Simulation summary

formula & space group & method & result \\
\hline
rubidium silver selenide (RbAgSe$_{4}$) & P2$_{1}$2$_{1}$2$_{1}$ & r²SCAN+rVV10 shifted to the HSE06 gap & theoretical absorption onset relative to the band gap 0.04 eV; direct optical absorption onset E$_{onset}$ at 10 μm⁻¹ 2.18 eV; α$_{direct}$ at λ = 589 nm 3.9 per μm; ideal solar cell efficiency for a 0.5 μm thick absorber with direct absorption only 22.6 % \\
YPoI & Pmmn & r²SCAN+rVV10 & m*$_{h}$,a 0.22 mₑ; hole effective mass along the b axis 0.53 mₑ \\
troilite (FeS) & - & r²SCAN & average Bader volume of Fe 10.3 Å^3; average Bader volume of S 19.8 Å^3 \\
nickel platinum germanide (NiPt$_{6}$Ge) & Fmmm & r²SCAN & Fermi-level density of states 0.75 per eV per atom \\